Computed values

tetragonal ordered GaP$_{0.8}$Sb$_{0.2}$ in #82 / PBEsol / lowest optical phonon frequency at Γ (imaginary shown as negative) 89.85 1/cm
triclinic Pb$_6$STe$_5$ in #2, $\mathrm{Na_{Pb}}$ center (next to 1 S and 5 Te), 1 in every 12 substituted / r2SCAN (remark: doubtful) / energy of substitution -0.54 eV
triclinic iron dititanate (FeTi$_2$O$_5$) in #2 / MS0 / largest on-site spin moment 3.632 μ_B
hexagonal ordered Ta$_{0.25}$Nb$_{0.75}$Zn$_3$ in #187 / HSE06 / calculated band gap 0.00 eV
monoclinic rubidium hexatitanate (Rb$_2$Ti$_6$O$_{13}$) in #12, neutral $\mathrm{O_{i}}$ center, supercell size: 42 atoms, reference: pure elements / r²SCAN+D3(BJ) (remark: doubtful: it includes the strain energy of another functional's geometry) / formation energy E$_f$ 0.90 eV
GeS2 in Fdd2, (010) surface, 20.7 Å film / optB88-vdW / electron affinity (EA) 4.79 eV
MnCoGe in P63/mmc, Bi substituting for Co, 1 in 12 / r2SCAN / density of states N(E) averaged over approximately E$_F$ ± 0.4 eV 0.420 states/eV per atom / degree of spin polarisation around E$_F$ 3.83 % / net spin magnetisation per cell 51.11 μ_B / largest on-site spin moment 3.774 μ_B
SnGa4S7 in Pc, Cl substituting for S (site 4 of 7), 1 in 14 / r2SCAN / energy of substitution 1.46 eV
SrNi2In2, (001) film, about 10 Å thick (on the ordered crystal's own axes), with Al for the outermost In / HISS+SOC / density of states N(E) averaged over approximately E$_F$ ± 0.2 eV 0.559 states/eV per atom
boron monoselenide (BSe), neutral $\mathrm{V_{B}}$ center in a sheet, B-rich environment, 36 atoms per supercell / HSE06 (remark: doubtful: it includes the strain energy of another functional's geometry) / formation energy E$_f$ 2.42 eV
Ga2Al3 in R-3m / PBEsol / density of states N(E) averaged over approximately E$_F$ ± 0.2 eV 0.388 states/eV per atom
tetragonal HfSc$_2$Ru$_2$Ga intermetallic in #139 / PET-OMAD-S (machine-learned potential) / B$_0$ 131 GPa
tetragonal TaV$_2$Mn$_3$ intermetallic in #123, (110) slab, 8.2-Å-thick slab / r2SCAN (remark: doubtful) / mean nearest-neighbour distance 2.521 angstrom / extent of the slab's atomic coordinates along the surface normal 6.833 angstrom / minimum nearest-neighbour distance 2.502 angstrom
Sc2Te3 in R-3, (11-20) surface, 7.0 Å film / HSEsol / electron affinity (EA) 4.38 eV
orthorhombic BaPt$_3$As (barium platinum arsenide) in #63 / PBEsol / lowest optical phonon frequency at Γ (imaginary shown as negative) 55.32 1/cm
SrSnO3 in Imma, Mo substituting for Sn, 1 in 8 / LDA+U (remark: doubtful: the k-mesh, or the interpolation on it, may be too coarse) / net spin magnetisation per cell 1.926 μ_B
monoclinic lanthanum zinc titanate (La$_2$ZnTiO$_6$) in #14, (010) slab, 5.6-Å-thick slab / r2SCAN / surface formation energy 1.09 J m-2
orthorhombic Hf$_3$CoGe$_2$ (hafnium cobalt germanide) in #62 / PBEsol / density of states N(E) averaged over approximately E$_F$ ± 0.4 eV 0.643 states/eV per atom / G$_H$ 70.91 GPa / modulus of elasticity (Hill average) 183.1 GPa / ν$_H$ 0.291 / longitudinal wave velocity of the polycrystalline aggregate 4.510 km s⁻¹ / polycrystalline transverse sound velocity 2.450 km s⁻¹
YZnGa2 in P4/mmm, neutral Zn-on-Ga antisite, 32-atom cell, from the pure elements / LDA (remark: doubtful: it includes the strain energy of another functional's geometry) / formation energy E$_f$ 0.49 eV
(001)-oriented orthorhombic InTeS surface in #63, 14.2-Å-thick slab / LDA / work function 4.98 eV
trigonal nickel monoaluminide (NiAl) in #156, $\mathrm{Fe_{Ni}}$ center (site 2 of 3), x_Fe = 16.7% / r2SCAN / a-axis length 2.714 angstrom / lattice parameter c 11.84 angstrom / ⟨d⟩ from the doped site to its 12 NNs 2.626 angstrom / change in cell volume per atom 1.163 %
CaZr3N4 in P63/mmc, neutral Zr vacancy (site 2 of 2), 48-atom cell / r2SCAN / mean outward displacement of first-shell atoms from the defect site 0.218 angstrom / largest displacement magnitude among host-lattice atoms 0.264 angstrom
RbLiSe in P4/nmm, (100) surface, 16.0 Å film / PBEsol / mean nearest-neighbour distance 2.830 angstrom / extent of the slab's atomic coordinates along the surface normal 13.99 angstrom / minimum nearest-neighbour distance 2.495 angstrom
Ti2InS in R3m, (11-20) surface, 10.0 Å film / BEEF-vdW / density of states N(E) averaged over approximately E$_F$ ± 0.2 eV 0.786 states/eV per atom
orthorhombic dicalcium cuprate (Ca$_2$CuO$_3$) in #71, $\mathrm{Cl_{O}}$ center (next to 2 Cu), 1 in every 15 substituted / SevenNet-0 (machine-learned potential) / energy of substitution 2.22 eV
monoclinic BiSb$_3$W$_2$O$_{12}$ in #8 / PET-OMAD-S (machine-learned potential) (remark: doubtful: the cell and its end members may not have kept one structure) / energy of mixing ΔE$_{mix}$ (reference states: Bi$_2$WO$_6$ and Sb$_2$WO$_6$, both in space group C2/m) 5.304 meV per atom
monoclinic Fe$_5$Al intermetallic in #12, $\mathrm{Ni_{Fe}}$ center (next to 8 Fe), 1 in every 20 substituted / HSE06 / density of states N(E) averaged over approximately E$_F$ ± 0.4 eV 0.322 states/eV per atom / degree of spin polarisation around E$_F$ -25.48 % / net spin magnetisation per cell 54.08 μ_B / largest on-site spin moment 3.107 μ_B
monoclinic Mg$_2$Cd$_3$S$_3$Se$_2$ in #8, $\mathrm{P_{S}}$ center (next to 1 Cd and 3 Mg), 1 in every 9 substituted / PBEsol (remark: doubtful: the moment doesn't fit the electron count, so bands are partly filled on this k-mesh) / net spin magnetisation per cell 0.693 μ_B / largest on-site spin moment 0.254 μ_B
AuBi2Te in R-3m, neutral Au-on-Bi antisite, 28-atom cell, from the pure elements / N12 (remark: doubtful: it includes the strain energy of another functional's geometry) / formation energy E$_f$ 0.31 eV
Pd3Au in I4/mmm, (100) surface, 7.9 Å film / r2SCAN / density of states N(E) averaged over approximately E$_F$ ± 0.2 eV 1.550 states/eV per atom
Nb2CrMn in Fm-3m, (110) surface, 4.3 Å film / MGGAC / density of states N(E) averaged over approximately E$_F$ ± 0.2 eV 0.855 states/eV per atom / degree of spin polarisation around E$_F$ -12.60 % / largest on-site spin moment 3.247 μ_B
monoclinic UOs$_2$Si$_2$ (uranium osmium silicide) in #12, neutral $\mathrm{V_{Os}}$ center, 30-site supercell / LDA / density of states N(E) averaged over approximately E$_F$ ± 0.4 eV 1.366 states/eV per atom / net spin magnetisation per cell 0.000 μ_B / largest on-site spin moment 1.236 μ_B